First-principles data

InGa<sub>3</sub>As<sub>3</sub>Sb (0 1 0) surface [Cm], 10.4 Å film by GGA-PBEsol => ionization potential 4.8 eV
Si<sub>2</sub>GeSn (11-20) surface [P3m1], 4.1 Å film, hydrogen-capped by rVV10 => ionization potential 5.5 eV
zirconium orthogermanate (ZrGeO<sub>4</sub>) [C2/m], (1 0 0) facet, 5.6 Å film by r²SCAN => ionization potential 6.8 eV
Ga<sub>2</sub>Al<sub>2</sub>N<sub>3</sub>As (0 1 0) surface [Cm], 6.8 Å film by GGA-PBEsol => ionization potential 5.2 eV
ZrO2 [Pca21], (100) surface, 10.5 Å film by TPSS => ionization potential 7.3 eV
stishovite (silicon(IV) oxide) [P4<sub>2</sub>/mnm], (0 0 1) facet, 8.0 Å film by LDA => ionization potential 6.9 eV [observed: SiO2 (amorphous): ionisation energy = 9.4 eV]
GaAl<sub>2</sub>As<sub>3</sub> (1 0 0) surface [I-4m2], 4.1 Å film by GGA-PBE => ionization potential 5.5 eV
InGaP<sub>2</sub> (1 0 0) surface [Pmn2<sub>1</sub>], 8.0 Å film by PBE+D3(BJ) => ionization potential 5.3 eV
disodium acetylide (NaC) [I4<sub>1</sub>/acd], (1 1 0) facet, 9.5 Å film by AM05 => ionization potential 4.6 eV
InGaSeTe [R3m], sheet, 1 layer by HSE06@PBE (remark: doubtful) => ionization potential 5.5 eV
Hg<sub>5</sub>S<sub>3</sub>Se<sub>2</sub> (11-20) surface [R3m], 8.5 Å film by LDA => ionization potential 5.6 eV
Mg<sub>2</sub>ZnO<sub>3</sub> (0 0 1) surface [C2/m], 5.7 Å film by vdW-DF-C09 => ionization potential 5.7 eV
copper silver sulfide (AgCuS) [Cmcm], (1 0 0) facet, 7.8 Å film by r²SCAN => ionization potential 5.7 eV
trilithium bismuthide (Li<sub>3</sub>Bi) [P6<sub>3</sub>/mmc], (0001) facet, 4.2 Å film by SCAN => ionization potential 3.0 eV [observed: Li3Bi (Fm-3m): ionisation energy = 3.6 eV (photoemissive threshold)]
SnGeSSe<sub>3</sub> [Pm], two-dimensional structure, 2 layers by r2SCAN+D3(BJ) (remark: doubtful) => ionization potential 5.9 eV
2H-tungsten(IV) telluride, two-dimensional structure, 3 layers by rVV10 => ionization potential 4.8 eV
wurtzite SiGe [P63mc], (11-20) surface, 9.9 Å film, hydrogen-capped by r²SCAN => ionization potential 4.7 eV
InSbSe<sub>3</sub> [R3m], two-dimensional structure, 1 layer by r2SCAN+D4 (remark: doubtful) => ionization potential 5.5 eV
InGaNAs (11-20) surface [P3m1], 3.5 Å film by LDA => ionization potential 5.3 eV
PtS2 [P-3m1], sheet, 2 layers by LDA => ionization potential 5.5 eV
Mg3Zn2O5 [Immm], (001) surface, 15.1 Å film by PBE0@PBE => ionization potential 7.6 eV
MoSeTe [Pmn2<sub>1</sub>], two-dimensional structure, 4 layers by r²SCAN (remark: doubtful) => ionization potential 5.0 eV
Sr<sub>2</sub>ZrTiO<sub>6</sub> (1 0 0) surface [I4/m], 5.6 Å film by GGA-PBEsol => ionization potential 5.4 eV
Pb<sub>3</sub>S<sub>2</sub>Se (11-20) surface [P-3m1], 8.4 Å film by GGA-PBE => ionization potential 4.6 eV
PbBrI [P3m1], sheet, 1 layer by WC (remark: doubtful) => ionization potential 6.6 eV
GeSb<sub>2</sub>SeTe<sub>3</sub>, two-dimensional structure by GGA-PBEsol (remark: doubtful) => ionization potential 4.4 eV
lutetium(III) fluoride (LuF<sub>3</sub>) [P-3m1], (11-20) facet, 7.7 Å film by GGA-PBE => ionization potential 8.7 eV
1T-HfSe2 [P-3m1], sheet, 2 layers by GGA-PBE => ionization potential 5.5 eV
PbCdTe<sub>2</sub> (10-10) surface [R-3m], 3.9 Å film by r²SCAN => ionization potential 4.4 eV
3C-aluminium nitride (1 1 0) surface, 7.8 Å film by GGA-PBEsol => ionization potential 5.5 eV [observed: AlN (P63mc): ionisation energy = 9.5 eV (air-exposed epitaxial film, unchanged after sputter and anneal, synchrotron ARUPS)]
K<sub>4</sub>IrO<sub>4</sub> (1 0 0) surface [I4/m], 15.6 Å film by PW91 => ionization potential 1.1 eV
chalcopyrite copper indium disulfide (1 1 0) surface [I-42d], 7.8 Å film by GGA-PBEsol => ionization potential 5.1 eV [observed: CuInS2 (I-42d): ionisation energy = 5.05 eV]